formula & system & theory & remark & result \\
\hline
amorphous Ga-Zn oxide (Ga:Zn = 1:5) & Zn atom (bonded to 4 O; 2.89 Å from the defect) at interstitial H (charge -1; as H on metal; nearest metals Zn at 1.8 Å, Zn at 1.8 Å, Zn at 2.6 Å, Zn at 2.8 Å and Zn at 2.8 Å) & r²SCAN & such values missed their lab check; a learned potential made the glass; usually not the lowest form at this charge & ⁶⁷Zn NQCC (C_Q) 19.0 MHz; asymmetry ηQ of the quadrupole coupling tensor 0.79 \\
non-crystalline In–Ga–Zn oxide with [In]:[Ga]:[Zn] = 1:3:6 & Zn atom (with a share of the trapped electrons; neighbours O at 1.95, 2.06 and 2.10 Å; nearest metal Zn at 2.42 Å; 2.85 Å from the defect) at interstitial H (charge -1; as a hydroxyl; nearest metals Zn at 2.6 Å, Zn at 2.7 Å, Zn at 2.9 Å, Ga at 3.0 Å and In at 3.2 Å) & HSE06 on r²SCAN geometries & such values missed their lab check; a learned potential made the glass; it may ionize in a larger cell; metals trap two of the electrons, and in HSE06 such forms are almost never as stable as charge +1 & ⁶⁷Zn NQCC (C_Q) -21.8 MHz; asymmetry ηQ of the quadrupole coupling tensor 0.68 \\
amorphous In-Zn oxide (In:Zn = 1:1) & Zn atom (bonded to 3 O; 3.83 Å from the defect) at an O vacancy (charge +2; the missing O was bonded to 1 In and 2 Zn; nearest metals Zn at 2.0 Å, Zn at 2.1 Å, In at 2.2 Å, Zn at 3.4 Å and Zn at 3.6 Å) & r²SCAN & such values missed their lab check; a learned potential made the glass & ⁶⁷Zn NQCC (C_Q) 54.4 MHz; asymmetry ηQ of the quadrupole coupling tensor 0.18 \\
non-crystalline In–Ga–Zn oxide with [In]:[Ga]:[Zn] = 1:2:1 & Zn atom (with a share of the trapped electrons; neighbours O at 1.95, 1.97 and 2.00 Å; nearest metal In at 2.64 Å; 5.17 Å from the defect) at interstitial H (charge -1; as a hydroxyl; nearest metals In at 2.6 Å, In at 2.6 Å, Ga at 2.7 Å, Ga at 2.8 Å and Ga at 3.0 Å) & r²SCAN & such values missed their lab check; a learned potential made the glass; metals trap two of the electrons, and in HSE06 such forms are almost never as stable as charge +1; includes a lasting rearrangement of the glass & ⁶⁷Zn NQCC (C_Q) 14.6 MHz; asymmetry ηQ of the quadrupole coupling tensor 0.44 \\
non-crystalline In–Ga–Zn oxide with [In]:[Ga]:[Zn] = 2:3:1 & Zn atom (bonded to 4 O; 3.48 Å from the defect) at an O vacancy holding one H (charge +1; as H on metal; the missing O was bonded to 2 Ga and 1 Zn; nearest metals Ga at 1.7 Å, Ga at 1.7 Å, Zn at 2.6 Å, Ga at 3.5 Å and Zn at 3.5 Å) & r²SCAN & such values missed their lab check; a learned potential made the glass; includes a lasting rearrangement of the glass & ⁶⁷Zn NQCC (C_Q) 12.0 MHz; asymmetry ηQ of the quadrupole coupling tensor 0.81 \\
non-crystalline In–Ga–Zn oxide with [In]:[Ga]:[Zn] = 1:3:2 & Zn atom (bonded to 4 O; 2.77 Å from the defect) at interstitial H (charge -1; as a hydroxyl; nearest metals Ga at 2.4 Å, Ga at 2.7 Å, Ga at 2.7 Å, In at 2.7 Å and In at 2.8 Å) & LAK on r²SCAN geometries & such values missed their lab check; a learned potential made the glass; metals trap two of the electrons, and in HSE06 such forms are almost never as stable as charge +1 & ⁶⁷Zn NQCC (C_Q) 17.2 MHz \\
amorphous In-Zn oxide (In:Zn = 1:3) & Zn atom (bonded to 4 O at 1.94 to 2.07 Å) (the lower in coupling of 2 such), defect-free, quenched sample 5 & LAK on r²SCAN geometries & such values missed their lab check; a learned potential made the glass & ⁶⁷Zn NQCC (C_Q) -15.7 MHz \\
amorphous In-Ga-Zn oxide (In:Ga:Zn = 1:1:2) & Zn atom (bonded to 4 O; 3.77 Å from the defect) at an O vacancy with one H 3.7 Å away (charge -1; as H on metal; the missing O was bonded to 2 Ga and 1 Zn; the metals nearest to the vacant site are Zn at 1.4 Å, In at 1.9 Å, Zn at 2.3 Å, Ga at 3.0 Å and Zn at 3.3 Å) & HSE06 on r²SCAN geometries & such values missed their lab check; a learned potential made the glass; metals trap two of the electrons, and in HSE06 such forms are almost never as stable as charge +1 & ⁶⁷Zn NQCC (C_Q) 25.0 MHz \\